Computed values

MgCd2STe2 (space group Cm) by PBEsol -> bulk elastic modulus 45 GPa
Pd4Ag2Hg (space group Immm) by SevenNet-l3i5 (machine-learned potential) -> bulk elastic modulus 127 GPa
Zr4IrRhCo2 (space group Amm2) by MACE-MPA-0 (machine-learned potential) -> bulk elastic modulus 138 GPa
Mg2MnI6 (space group P-31m) by rVV10 -> bulk elastic modulus 20 GPa
Mg4Pt4Zn3In (space group P-43m) by SevenNet-l3i5 (machine-learned potential) -> bulk elastic modulus 86 GPa
LaAl2Si2 (space group Fmmm) by PBEsol -> bulk elastic modulus 87 GPa
Zr2TaC2N (space group P3m1) by SevenNet-0 (machine-learned potential) -> bulk elastic modulus 263 GPa
Se3S5 (space group P1) by rev-vdW-DF2 -> bulk elastic modulus 15 GPa
Hf2PdP2 (space group P63/mmc) by PBEsol -> bulk elastic modulus 172 GPa
Pd4Ni (space group I4/m) by SevenNet-l3i5 (machine-learned potential) -> bulk elastic modulus 180 GPa
Y2AgSn (space group P4/mmm) by HSE06 -> bulk elastic modulus 67 GPa
TaFePt2 (space group I4/mmm) by PBEsol -> bulk elastic modulus 265 GPa
AuAsTe (space group Pca21) by rVV10 -> bulk elastic modulus 39 GPa
TaNb3Sn8 (space group P422) by r2SCAN -> bulk elastic modulus 105 GPa
Au2In (space group I4/mcm) by PET-OMat-S (machine-learned potential) -> bulk elastic modulus 77 GPa
FrHO (space group Cmc21) by PET-MAD-S 1.6 (machine-learned potential) (remark: doubtful: it relaxed to a cell whose proportions differ from the given one's by over 8%) -> bulk elastic modulus 21 GPa
Ga4PBi3 (space group P-43m) by PET-OMat-S (machine-learned potential) -> bulk elastic modulus 40 GPa
Ga2Al5P5As2 (space group Cm) by GFN1-xTB (tight binding) -> bulk elastic modulus 67 GPa
BaAlGa3O7 (space group P63) by r2SCAN -> bulk elastic modulus 153 GPa
Mg3Zn5S3O2SeTe2 (space group Pmm2) by MACE-MPA-0 (machine-learned potential) -> bulk elastic modulus 56 GPa
Cs2Rb2HgBi2 (space group R-3m) by PET-OMAD-S (machine-learned potential) -> bulk elastic modulus 9 GPa
Fe2GeO5 (space group Cmcm) by rigid-ion Morse (force field) -> bulk elastic modulus 203 GPa
FrSeO2F (space group P21/m) by PET-MAD-S 1.6 (machine-learned potential) (remark: doubtful: it relaxed to a cell whose proportions differ from the given one's by over 8%) -> bulk elastic modulus 17 GPa
WMo3C4 (space group Pmn21) by PET-OMAD-S (machine-learned potential) -> bulk elastic modulus 335 GPa